First-principles data

crystal & space group & system & theory & remark & result & experiment \\
\hline
LiNbO3-type ZnSnO3 & - & silicon substituting for oxygen (Si_O), sublattice concentration 1/24 & DD-RSH-CAM & - & computed widest gap near the Fermi level 2.024 eV; computed gap between filled and empty levels 1.866 eV & undoped ZnSnO3 (R3c): band gap 3.4 eV \\
Cu2TeCl6 & - & sheet & DFT-HSE06 & - & computed widest gap near the Fermi level 2.620 eV; computed gap between filled and empty levels 2.620 eV & - \\
CdSnZnO3 & P2_1/m, No. 11 & neutral cadmium-on-tin antisite (Cd_Sn), simulation box of 24 atoms & HSE06+D3(BJ) & - & computed widest gap near the Fermi level 1.602 eV; computed gap between filled and empty levels 1.602 eV & - \\
Mg2RuH4 & Cmcm, No. 63 & strontium substituting for magnesium (Sr_Mg), sublattice concentration 1/16 & SOGGA & - & computed widest gap near the Fermi level 0.800 eV; computed gap between filled and empty levels 0.800 eV & - \\
KBa2O6I & R-3, No. 148 & - & GW (G0W0 from r2SCAN) & - & computed widest gap near the Fermi level 5.617 eV; computed gap between filled and empty levels 5.617 eV & - \\
SrAl2Te4 & Cccm & Se substituting for Te (site 2 of 2), 1 in 24 & DD-r2SCANH & - & computed widest gap near the Fermi level 2.779 eV; computed gap between filled and empty levels 2.779 eV & - \\
2H-YCuO2 & - & lead substituting for yttrium (Pb_Y), sublattice concentration 1/8 & DFT-PBEsol & - & computed widest gap near the Fermi level 2.243 eV; computed gap between filled and empty levels 0.000 eV & undoped YCuO2 (phase not stated): optical gap 3.5 eV \\
monoclinic Rb2KYF6 & - & - & B3LYP & - & computed widest gap near the Fermi level 8.890 eV; computed gap between filled and empty levels 8.890 eV & - \\
AlN & R3m, No. 160 & - & DFT-r2SCAN & - & computed widest gap near the Fermi level 4.471 eV; computed gap between filled and empty levels 4.471 eV & AlN (wurtzite, P63mc): band gap 6.28 eV (300 K) \\
ScAgTe2 & R3m, No. 160 & - & evGW@r2SCAN & - & computed widest gap near the Fermi level 1.345 eV; computed gap between filled and empty levels 1.345 eV & - \\
ordered Hf0.5Zr0.25Ti0.25O2 & Pm, No. 6 & - & mBJ & - & computed widest gap near the Fermi level 3.263 eV; computed gap between filled and empty levels 3.263 eV & - \\
Rb2TeO4 & I4/mmm, No. 139 & nitrogen substituting for oxygen (N_O) (next to 2 Te), sublattice concentration 1/20 & DSH & - & computed widest gap near the Fermi level 4.090 eV; computed gap between filled and empty levels 4.090 eV; net spin moment of the cell 1 μB; largest spin moment on one atom 0.778 μB & - \\
Sr2YAgSe4 & P2/m, No. 10 & neutral selenium self-interstitial (Se_i), simulation box of 32 atoms & DFT-HSE06 & - & computed widest gap near the Fermi level 1.801 eV; computed gap between filled and empty levels 1.801 eV & - \\
Ga3Al4BN8 & Cm, No. 8 & - & r2SCANh & - & computed widest gap near the Fermi level 4.206 eV; computed gap between filled and empty levels 4.206 eV & - \\
SiO2 & P6_322, No. 182 & bromine substituting for oxygen (Br_O) (site 1 of 2), sublattice concentration 1/24 & evGW0@r2SCAN & - & computed widest gap near the Fermi level 4.303 eV; computed gap between filled and empty levels 3.787 eV & undoped SiO2 (phase not stated): band gap 9.0 eV (indirect) \\
Ba2Sr7 & P-31m, No. 162 & neutral interstitial hydrogen atom (H_i), simulation box of 27 atoms & DFT-HSE06 & doubtful & computed widest gap near the Fermi level 0.200 eV; computed gap between filled and empty levels 0.200 eV & - \\
AsOF & P2_1, No. 4 & selenium substituting for oxygen (Se_O), with 8.33% selenium & HSE06+D3(BJ) & - & computed widest gap near the Fermi level 4.638 eV; computed gap between filled and empty levels 4.638 eV & - \\
Ba5CrN5 & C2/m, No. 12 & - & r2SCANh & - & computed widest gap near the Fermi level 0.554 eV; computed gap between filled and empty levels 0.541 eV & - \\
InSeO3F & P2_1/m, No. 11 & hydrogen substituting for oxygen (H_O) (2-fold site), sublattice concentration 1/12 & HISS & - & computed widest gap near the Fermi level 2.697 eV; computed gap between filled and empty levels 2.697 eV; net spin moment of the cell 1 μB; largest spin moment on one atom 0.207 μB & - \\
Cu2CdSiS4 & Pmn21 & Ge substituting for S (site 3 of 3), 12.5% Ge & DFT (LDA) & - & computed widest gap near the Fermi level 0.207 eV; computed gap between filled and empty levels 0.140 eV & undoped Cu2CdSiS4 (orthorhombic, Pmn21): band gap 2.45 eV \\
ordered ZnS0.375Se0.25Te0.375 & Pm, No. 6 & antimony substituting for selenium (Sb_Se) (site 2 of 2), sublattice concentration 1/4 & DFT-HSE06 & doubtful & computed widest gap near the Fermi level 0.872 eV; net spin moment of the cell 0.000 μB; largest spin moment on one atom 0.000 μB & - \\
CsKCdSn & Amm2 & neutral K-on-Cs antisite, 32-atom cell & DFT-r2SCAN & - & computed widest gap near the Fermi level 0.308 eV; computed gap between filled and empty levels 0.308 eV & - \\
ordered Mg0.5Zn0.5O & P2/m, No. 10 & selenium substituting for oxygen (Se_O) (next to 4 Mg and 2 Zn), sublattice concentration 1/16 & DFT-HSE06 & - & computed widest gap near the Fermi level 2.644 eV; computed gap between filled and empty levels 2.644 eV & Mg0.5Zn0.5O (alloy): band gap 4.5 eV (film, metastable solid solution) \\
Ag2HgSiS4 & Pmn21 & - & r2SCAN+D3(BJ)-ATM & - & computed widest gap near the Fermi level 0.970 eV; computed gap between filled and empty levels 0.970 eV & - \\